Simulation summary

- zinc selenide (ZnSe), point defect Sn(Zn): r2SCAN with HSE06 band edges ZPL position for electron capture by a center of charge +2 1.33 eV, d_FC (electron capture, initial charge state +2) 0.56 eV, mean phonon energy E_ph for capture of an electron by the +2 charge state 24 meV, lower-bound Huang-Rhys factor for capture of an electron by the defect with charge +2 23.1, classical electron capture barrier ΔE_b (initial charge +2) 0.26 eV, 300 K emission peak width (FWHM) for capture of a CBM electron by the +2 charge state 0.42 eV
- t-zirconia, point defect Taᵢ: r2SCAN with HSE06 band edges (remark: a lower state may be missing; an unsure finite-size correction) zero-phonon line (ZPL) for hole capture at q = +3 3.31 eV, relaxation energy for hole capture in charge state +3 0.64 eV, avg. phonon energy (h⁺ capture at q = +3) 62 meV, lower-bound Huang-Rhys factor for capture of a hole by the defect with charge +3 10.3, classical hole capture barrier (q = +3) 2.77 eV, PL FWHM (300 K, hole capture, initial charge +3) 0.52 eV